First-principles data

Formula; Symmetry; System; Theory; Remark; Result
ScTe; P63/mmc; biaxial ε∥ = +0.75%, (10-10) plane; SCAN+rVV10; -; "DOS near EF (about ±0.2 eV) 0.576 states/eV per atom; strain energy 0.513 meV/atom; mean biaxial stress (tension positive) 0.744 GPa"
NaB6C; Amm2; (001)-plane biaxial strain: +3%, cell clamped out of plane; DFT-r2SCAN; -; "strain energy 20.42 meV/atom; mean biaxial stress (tension positive) 12.87 GPa"
NbMoPtAl5; Pmm2; -; PET-OMAD-S (machine-learned potential); without LO-TO splitting; top zone-centre optical mode 375 cm⁻¹
HgVC4N4S4; I-4; -; MS-B86bl; -; max. atomic spin moment ms 1.533 Bohr magnetons